Calculated properties

Crystal & Symmetry & System & Functional & Remark & Result \\
\hline
the aqueous cleavage of the Si-O bond of SiF3-OSi(OH)3 (a cluster model of SiO2) by acid hydrolysis with H3O⁺ & - & no further explicit waters, etchant at 1 mol/L, associative path & B3LYP-D4/C-PCM & this method missed its lab check; with so few waters the barrier may be far off & Gibbs energy rise at 25 °C (between the two points that set ωB97M-V's barrier) 114.1 kJ/mol \\
4H-silicon carbide & P63mc, No. 186 & germanium-magnesium pair (Ge(Si)–Mg(Si)), Si_h–Si_k site pair, M(q = +1) = 3 μ_B, M(q = 0) = 2 μ_B & DD-r2SCAN & the pair isn't bound at some charges & transition level above valence band (+1/0) 0.47 eV; transition level below conduction band (+1/0) 3.03 eV \\
a-SiO2 (4.1 F/nm²) & - & etch step (*O)SiF3 + FNO(g) → *ONO + SiF4(g) (FNO breaking the last Si-O back bond; once the site has reacted with 2 HF), Si site with initial Si-F bond lengths of 1.56, 1.57 and 1.57 Å and Si-O of 1.60 Å, cleavage of the 1.60 Å bond, 1.45 nm² surface cell & HSE06-D3(BJ)//r2SCAN+rVV10 with a CCSD(T) cluster correction & r2SCAN+rVV10 missed its lab check on barriers; a lower path may exist; one patch of a glass that a learned potential made; one site of one small amorphous model; the surface is metastable, as it has a lower form & activation barrier (from the adsorbed state) 0.62 eV; transition-state energy (relative to the separated reactants) 0.26 eV; reverse barrier (from the adsorbed products) 0.16 eV \\
clean Si0.5Ge0.5(001)-2×1 & - & band of the antisymmetric deformation of SiH3 bonded to Si (2 modes per cell) at the reacting site after the step Si2H6(g) → Si2H5* + H* (at the two atoms of one dimer (bare Si and bare Si)), 2.5 nm² cell & r2SCAN+rVV10 & the product may have lower forms & harmonic wavenumber (intensity-weighted mean) 932 cm-1; harmonic wavenumber with D in place of H 670 cm-1 \\
amorphous gallium zinc oxide with an atomic Ga:Zn ratio of 2:1 & - & O atom (bonded to 2 Ga and 2 Zn at 1.92 to 2.09 Å), non-defective cell, melt-quench realization 5 & r2SCAN with semicore states & such values missed their lab check; a learned potential made the glass & quadrupole coupling C_Q of ¹⁷O -2.54 MHz \\
wurtzite gallium nitride & P63mc, No. 186 & lithium-magnesium pair (Li(Ga)–Mg(Ga)), charge -1, spin 1, about Cs symmetry, nucleus: N with 3 Ga at 1.96 Å and 1 Li at 2.27 Å, 3.55 Å from the atom with the most spin & r2SCAN on HSE06 geometries & in a test radical the isotropic part was over 25% off the all-electron value & isotropic ¹⁴N hyperfine coupling a 22.5 MHz; axial ¹⁴N hyperfine coupling b (A∥ = a + 2b) 15.8 MHz \\
Na-B co-doped wurtzite ZnO with 8.33% Na and 8.33% B on the cation sites & - & fully relaxed, single Zn40Na4B4O48 SQS, single domain & DFT (LDA) & the same calculation in r2SCAN+rVV10 missed its lab check & piezoelectric constant d33 15.2 pm/V; piezoelectric constant d31 -6.9 pm/V; piezoelectric constant d15 -13.0 pm/V; piezoelectric constant d33,f of a clamped film (along c) 7.99 pm/V \\
bare monoclinic ZrO2(-111) & - & ordered monolayer of the phosphonic acid C11H23O3P (R-PO(OH)2 → RPO3H* + H*, R = undec-10-enyl, H* on a surface anion), 4.51 molecules per nm², 2 per cell & r2SCAN+rVV10 on rev-vdW-DF2 geometries & not checked against measurements; a proton has passed between the heads, so the equation gives their average form & reaction energy per molecule (from the uncoated surface and the gas, negative if favourable) -3.48 eV \\
reaction Si2Cl6* → 2 SiCl3* on Ni-terminated δ-Ni2Si(100) (axes b < a < c) precovered with 3.8 Cl per nm² & - & A = 1.05 nm² & rev-vdW-DF2 & this method missed its lab check on clean surfaces' barriers; the layer rearranges into a higher form than its reference, and a lower one may exist; the barrier may be too high, as the path starts above the reactants' lowest state; the surface itself rearranges; only an estimate, as no saddle converged & activation barrier from the adsorbed reactant 0.50 eV \\
uncovered (111) face of aluminum & - & Cl atom (in BCl2; bonded to B, and to Al of the surface) of the adsorbed product of the step BCl3 → BCl2* + Cl*, surface coverage 0.91 nm⁻² & r2SCAN ΔSCF on r2SCAN+rVV10 geometries & its lab check passed, but had no case like this; the product may have lower forms & core-level Cl 2p3/2 binding energy (from the Fermi level, calibrated to one measured line) 199.43 eV \\
the reaction HCOOH* → CHOH* + O* on Ru(10-15) precovered with 1.8 PhEt per nm² & - & 1.69 nm² cell, PhEt: ethylbenzene & rev-vdW-DF2 & this method missed its lab check on clean surfaces' barriers & reverse activation barrier from the separately adsorbed products 1.47 eV \\
Si(110) with a monolayer of hydrogen (one H bound to each top Si) & - & reaction Si-H* + AlMe3 → Si-AlMe2* + CH4 (ligand exchange on a hydrogen-ended surface), simulation cell of area 1.25 nm² & transition-state theory on r2SCAN+rVV10 & not checked against measurements & log10 of the rate constant of crossing the barrier in s⁻¹ (from the adsorbed state, 300 °C) 3.5; log10 of the rate constant of crossing the barrier in s⁻¹ (from the adsorbed state, 400 °C) 4.9 \\
amorphous Zn2SiO4 & - & reaction Si-O + H2 → Si-H + H-O of one molecule with one Si-O bond, at one 1.6 Å bond picked as typical, with the attacked Si bonded to 4 O, and the leaving O to 1 Si and 2 Zn at angles of 96° and 149° to the bond & transition-state theory on r2SCAN+rVV10 & not checked against measurements; a learned potential made the glass; other bonds change too; the search is unsure in glasses with a metal; reducing the cations instead may be far more favourable; the attacked bond doesn't fully break; no tunnelling or back reaction & log10 of the rate constant in s⁻¹ (once the molecule is beside the bond, 400 °C) 0.1; log10 of the rate per bond in s⁻¹ (in equilibrium with the gas at 1 bar, 400 °C) -6.9; log10 of the rate constant in s⁻¹ (once the molecule is beside the bond, 900 °C) 5.2; log10 of the rate per bond in s⁻¹ (in equilibrium with the gas at 1 bar, 900 °C) -1.1 \\
SiF4 adsorbed on hydroxylated bixbyite In2O3(111), with 3.4 bridging OH per nm² & - & coverage 0.56 per nm², intact & HSE06-D3//r2SCAN+rVV10 & not checked against measurements & adsorption energy (negative if bound) -1.65 eV \\
vacancy-compensated Eu-doped Pca2₁ Hf0.5Zr0.5O2, Eu on 12.5% of cation sites and vacancies on 3.12% of O sites & - & zero stress, single Hf14Zr14Eu4O62 SQS, homogeneous polarization switching via Pbcm, O ions crossing the cation planes & r2SCAN+rVV10 & 4f levels left out & volume per cation site (at the transition state) 33.94 Å³; theoretical band gap (at the transition state) 3.69 eV \\
aqueous-phase rupture of the Ge–N linkage in GeF3-NHGe(OH)3, a molecular model of surface-oxidised germanium nitride, by water alone & - & associative reaction in pure water with 3 more waters included explicitly & PBE0-D3(BJ)/SMD//B3LYP-D4 & this method missed its lab check & Gibbs energy of the reactant complex relative to the separated reactants (25 °C) 7.2 kJ/mol; Gibbs energy of the first intermediate relative to the separated reactants (adduct, 25 °C) -16.3 kJ/mol; Gibbs energy of the second intermediate relative to the separated reactants (adduct, 25 °C) -28.0 kJ/mol; Gibbs energy of the third transition state relative to the separated reactants (H transfer, 25 °C) -23.7 kJ/mol; Gibbs energy of the third intermediate relative to the separated reactants (adduct, 25 °C) -36.8 kJ/mol; Gibbs energy of the fourth transition state relative to the separated reactants (Ge-O forms, 25 °C) -20.4 kJ/mol \\